DFT results

crystal	space group	functional	result
hexagonal Ti3Rh3SiP2	P-62m	r2SCAN+rVV10	shear modulus 103 GPa; E 268 GPa
Tm4S3	R-3m	anisotropic Eliashberg theory in r2SCAN	r2SCAN superconducting critical temperature from the anisotropic Eliashberg equations 0.2 K